Cu3Au-type Ir3Nb, cobalt-on-iridium substitution, x_Co = 4.17%
functional: HSE06
electronic DOS in a window of about ±0.4 eV centered on the Fermi energy: 0.258 states/eV per atom

SrTeO3 (P21/c), Se substituting for Te, 1 in 8
functional: PBEsol
theoretical max. energy gap near E_F: 3.703 eV
theoretical HOMO-LUMO gap: 3.703 eV

Rh3Al4 (R-3m), (0001) surface, 6.7 Å film
functional: HSE12+SOC
electronic DOS in a window of about ±0.2 eV centered on the Fermi energy: 0.370 states/eV per atom

(101)-oriented Gd2O2Te surface (I4/mmm), 11.2 Å slab
functional: HSE06
E_vac − E_VBM: 2.99 eV

Zn3Zr2Hf (P4/mmm)
functional: AM05
electronic DOS in a window of about ±0.2 eV centered on the Fermi energy: 0.253 states/eV per atom

W2MoVTe8 (P3m1)
functional: SCAN+rVV10
maximum spin magnetic moment on a single atom: 1.271 μ_B

(100)-oriented α-ThCl4 surface, 6.4 Å slab
functional: r2SCAN+D4
remark: doubtful: the cells may differ in a second way, such as a distortion that only some of them made, so their differences needn't come from the stated change
E_vac − E_VBM: 8.54 eV

(10-10)-oriented VLaN2 surface (P3121), 6.4 Å slab
functional: r2SCAN
net magnetization: 0.37 μB per atom

(100)-oriented PtRh2 surface (I4/mmm), 5.4 Å slab
functional: r2SCAN+SOC
remark: doubtful
electronic DOS in a window of about ±0.2 eV centered on the Fermi energy: 1.906 states/eV per atom

Mo4W5Ta (P4/mmm)
functional: PET-OMAD-S (machine-learned potential)
formation enthalpy: -0.03 eV per atom

(001)-oriented ordered Ge0.6Si0.4 surface (I41/amd), H-terminated 20.9 Å slab
functional: HSE06
theoretical E_g: 1.34 eV
measured: Ge0.6Si0.4 (alloy, amorphous): optical gap 1.53 eV (film, hydrogenated (about 10 at.% H), E04 gap (absorption 10^4 cm-1), photothermal deflection spectroscopy)

TiTa2WN4 (P3m1), (11-20) surface, 4.3 Å film
functional: r2SCAN
⟨d_NN⟩: 2.061 angstrom
separation of the film's two opposite outermost atomic planes: 2.817 angstrom
shortest nearest-neighbor distance: 1.981 angstrom

Cd2ZnPbSSe3 (Pm)
functional: BLYP
remark: doubtful: the cell and its end members may not have kept one structure
enthalpy of mixing ΔH_mix from the Pmm2 end members PbCd3SSe3 and PbZn3SSe3: 4.051 meV atom⁻¹

HoKS2 (R-3m)
functional: SOGGA
remark: not the ground state
maximum spin magnetic moment on a single atom: 3.781 μ_B

NbTaSi (Fmmm), molybdenum-on-tantalum substitution, 1/12 substitution
functional: PBEsol
electronic DOS in a window of about ±0.4 eV centered on the Fermi energy: 0.667 states/eV per atom

chalcopyrite-type ZnGeP2, selenium-on-zinc substitution, 1/8 substitution
functional: PBEsol
energy of substitution: 2.61 eV

Cu3Au-type Pd3Pu
functional: MS0
electronic DOS in a window of about ±0.2 eV centered on the Fermi energy: 6.405 states/eV per atom
average Fermi velocity: 0.760 10⁵ m/s

Mo2Nb2S3Se5 (Cm), ultrathin sheet, 2-layer stack
functional: r2SCAN+D3(BJ)
remark: doubtful
E_vac − E_VBM: 5.81 eV

Ca2HgSn (Fm-3m), Cd substituting for Hg, 1 in 8
functional: r2SCAN
length of lattice vector a: 7.648 angstrom
average nearest-neighbor distance at the 8-coordinate dopant site: 3.334 angstrom
per-atom volume change ΔV/V_0: 0.015 %

Pb8S5SeTe2 (P2/m)
functional: HSE06
theoretical max. energy gap near E_F: 0.638 eV
theoretical HOMO-LUMO gap: 0.638 eV

BaPdSiGe2 (I4mm), (100) surface, 6.8 Å film
functional: LDA
vacuum work function: 3.88 eV

SnZnCa2 (P4/mmm)
functional: vdW-DF2
electronic DOS in a window of about ±0.4 eV centered on the Fermi energy: 0.431 states/eV per atom

Ru3Pt4NiAl4 (Cm), neutral Al vacancy (next to 3 Al, 4 Pt and 3 Ru), 36-atom cell, from the pure elements
functional: PBEsol
formation enthalpy: 1.39 eV

SrRuSn3 (I4mm), (100) surface, 7.2 Å film
functional: PBEsol
surface energy per unit area: 0.87 J m⁻²